Simulation summary

Compound	Space group	Case	Theory	Remark	ΔE_sub [eV]
GaAl5N6	P31m, no. 157	C on the N site (site 1 of 3), 1 in every 18 substituted	WC	doubtful: it includes the strain energy of another functional's geometry	4.7
Mo6GaAl	Pm-3	Zn substituting for Ga, 1 in 4	GGA-PBEsol	-	0.8
Mo2S3Se	P-6m2, no. 187	Re on the Mo site (site 1 of 3), 1 in every 12 substituted	MACE-MPA-0+D3(BJ) (machine-learned potential)	-	1.3
BaAl4	I4/mmm	Si substituting for Al (5-fold site), under +1.5% of biaxial strain in the (001) plane, 1 in 20	GGA-PBE	doubtful: it includes the strain energy of another functional's geometry	0.0
TaC	P63mc	B substituting for C (site 1 of 2), 1 in 16	r2SCAN meta-GGA	doubtful	1.1
Ge3Si	P63mc, no. 186	B on the Ge site (next to 1 Ge and 3 Si), biaxial ε∥ = -1.6% on (0001), doping level 1/24	SCAN	doubtful: it includes the strain energy of another functional's geometry	0.7
SrCuP	P63/mmc	Se substituting for P, 1 in 8	PET-OMat-S (machine-learned potential)	-	-0.4
Si4Ge3Sn	P3m1	B substituting for Si (next to 4 Si), 1 in 16	SCAN	doubtful: it includes the strain energy of another functional's geometry	0.9